Zr5Ta [P-62m], on the lattice of Ti5Ta by optB88-vdW (remark: doubtful) => electronic density of states near the Fermi level (within about 0.2 eV) 1.234 states/eV per atom
TiNb [Imma, orthorhombic] by LAK => electronic density of states near the Fermi level (within about 0.2 eV) 1.612 states/eV per atom, mean carrier speed at the Fermi energy 2.827 10⁵ m/s
HfTiPt2W2 [Imm2, orthorhombic] by r2SCAN+rVV10 => electronic density of states near the Fermi level (within about 0.2 eV) 0.955 states/eV per atom
Co3Ag2Ni3 [P3m1] by r2SCAN meta-GGA => electronic density of states near the Fermi level (within about 0.2 eV) 0.926 states/eV per atom, DOS spin polarization near E_F -69.87 %, largest on-site spin moment 2.069 Bohr magnetons
MgYNiCu [F-43m, cubic] by SCAN => electronic density of states near the Fermi level (within about 0.2 eV) 0.648 states/eV per atom, mean carrier speed at the Fermi energy 5.718 10⁵ m/s
ZrTa2TiB4 [Pmm2, orthorhombic] by TPSS => electronic density of states near the Fermi level (within about 0.2 eV) 0.373 states/eV per atom
Cu3Ti-type Cu3Sn, -2.4% biaxial strain parallel to (010) by PBEsol+D3(BJ) => electronic density of states near the Fermi level (within about 0.2 eV) 0.248 states/eV per atom
ScIr2Ga [Fm-3m, cubic], +1% biaxial strain parallel to (110) by r2SCAN meta-GGA => electronic density of states near the Fermi level (within about 0.2 eV) 0.105 states/eV per atom, strain energy 3.454 meV per atom, mean in-plane stress σ_∥ (positive = tensile) 3.636 GPa
V6IrGe [Pm-3, cubic] by SCAN => electronic density of states near the Fermi level (within about 0.2 eV) 0.921 states/eV per atom
AlHfPtPd [F-43m, cubic] by DFT (PBEsol) => electronic density of states near the Fermi level (within about 0.2 eV) 0.542 states/eV per atom, mean carrier speed at the Fermi energy 5.027 10⁵ m/s, direction-averaged ω_p 4.888 eV, product of resistivity and electron mean free path, averaged over directions 11.28 10⁻¹⁶ Ω m²
HfZr2Pt3Sn3 [Amm2, orthorhombic], at the lattice parameters of HfZr2Pt3Zn3 by DFT-LDA => electronic density of states near the Fermi level (within about 0.2 eV) 0.735 states/eV per atom
HfZrSe2Te2 [P-3m1, trigonal], (0001) biaxial strain, ε_∥ = +1%, ε_⊥ = 0 by HSE06+D3(BJ) => electronic density of states near the Fermi level (within about 0.2 eV) 0.169 states/eV per atom, strain energy 2.181 meV per atom, mean in-plane stress σ_∥ (positive = tensile) 1.093 GPa
NiCuTe [P4/nmm, tetragonal] by HISS => electronic density of states near the Fermi level (within about 0.2 eV) 0.297 states/eV per atom
BaSi2 [P6/mmm], -3% biaxial strain in the (11-20) plane, other dimensions held by DFT-LDA => electronic density of states near the Fermi level (within about 0.2 eV) 0.546 states/eV per atom, mean carrier speed at the Fermi energy 5.527 10⁵ m/s
CuAl2-type Ta2Ni, -1.5% biaxial strain parallel to (001) by HSE06 hybrid DFT => electronic density of states near the Fermi level (within about 0.2 eV) 0.731 states/eV per atom, strain energy 11.07 meV per atom, mean in-plane stress σ_∥ (positive = tensile) -7.683 GPa
InN [P-6m2, hexagonal] by DFT-LDA => electronic density of states near the Fermi level (within about 0.2 eV) 0.216 states/eV per atom, mean carrier speed at the Fermi energy 3.934 10⁵ m/s
Ta3W2 [I4/mmm, tetragonal] by mBEEF => electronic density of states near the Fermi level (within about 0.2 eV) 0.822 states/eV per atom
Ti6Ga2N [P-3m1, trigonal] by r2SCAN meta-GGA => electronic density of states near the Fermi level (within about 0.2 eV) 0.940 states/eV per atom
PtPdNi2Si2 [P4mm, tetragonal], uniaxial strain ∥ [001]: +1.6%, transverse dimensions constant by r2SCAN meta-GGA => electronic density of states near the Fermi level (within about 0.2 eV) 0.163 states/eV per atom, direction-averaged ω_p 3.614 eV, ab-plane unscreened plasma frequency 3.792 eV, free-carrier plasma energy in the c direction 3.228 eV, product of resistivity and electron mean free path, averaged over directions 26.95 10⁻¹⁶ Ω m², basal-plane resistivity scaling figure of merit (ρ_0λ) 24.60 10⁻¹⁶ Ω m²
HgSnBiP [I212121, orthorhombic], at the lattice parameters of HgSnBiAs by r2SCAN meta-GGA (remark: doubtful: the average over energy may be far from the value at the Fermi level itself, and can even change the other way) => electronic density of states near the Fermi level (within about 0.2 eV) 0.137 states/eV per atom
MoNi2P2 [P-3m1, trigonal] by r2SCAN meta-GGA (remark: doubtful: the average over energy may be far from the value at the Fermi level itself, and can even change the other way) => electronic density of states near the Fermi level (within about 0.2 eV) 0.286 states/eV per atom
HfV2N [P4/nmm, tetragonal] by DFT (PBEsol) => electronic density of states near the Fermi level (within about 0.2 eV) 0.797 states/eV per atom, Hill shear modulus 72.94 GPa, Hill Young's modulus E_H 197.7 GPa, elastic stiffness constant C11 374.2 GPa, elastic stiffness constant C12 194.9 GPa, elastic stiffness constant C13 134.1 GPa
CaTlN [P4/nmm, tetragonal] by HSE06 hybrid DFT => electronic density of states near the Fermi level (within about 0.2 eV) 0.106 states/eV per atom
TaNbCu3Al3 [P4mm] by r2SCAN+D3(BJ)-ATM => electronic density of states near the Fermi level (within about 0.2 eV) 0.487 states/eV per atom
CaLaRh2 [P4/mmm, tetragonal] by r2SCAN meta-GGA (remark: doubtful) => electronic density of states near the Fermi level (within about 0.2 eV) 0.506 states/eV per atom, mean carrier speed at the Fermi energy 4.643 10⁵ m/s
HgSnSe [Cmme, orthorhombic], (001) biaxial strain, ε_∥ = +2%, ε_⊥ = 0 by HSE06 hybrid DFT => electronic density of states near the Fermi level (within about 0.2 eV) 0.083 states/eV per atom
Sc2PtAg [P4/mmm] by LDA (VWN) (remark: doubtful) => electronic density of states near the Fermi level (within about 0.2 eV) 0.765 states/eV per atom
PbSi3CGe3 [Amm2, orthorhombic], (010) biaxial strain, ε_∥ = +2.25%, ε_⊥ = 0 by r2SCAN meta-GGA => electronic density of states near the Fermi level (within about 0.2 eV) 0.241 states/eV per atom, strain energy 8.327 meV per atom, mean in-plane stress σ_∥ (positive = tensile) 2.985 GPa
YbNi4Au [F-43m, cubic] by HSE06 hybrid DFT => electronic density of states near the Fermi level (within about 0.2 eV) 0.471 states/eV per atom, DOS spin polarization near E_F -64.03 %, largest on-site spin moment 0.713 Bohr magnetons
MoVRuC [P-3m1, trigonal] by rMS-RPBEl => electronic density of states near the Fermi level (within about 0.2 eV) 0.663 states/eV per atom
TiAu2 [I4/mmm, tetragonal], +2.4% uniaxial deformation along [100] by DFT (PBEsol) => electronic density of states near the Fermi level (within about 0.2 eV) 0.585 states/eV per atom, mean carrier speed at the Fermi energy 2.154 10⁵ m/s, DOS spin polarization near E_F 26.09 %, largest on-site spin moment 0.250 Bohr magnetons, strain energy -0.738 meV per atom, uniaxial stress σ (positive in tension) -0.357 GPa
ZrTa2Ru [P4mm, tetragonal] by rev-vdW-DF2 => electronic density of states near the Fermi level (within about 0.2 eV) 0.723 states/eV per atom, mean carrier speed at the Fermi energy 5.047 10⁵ m/s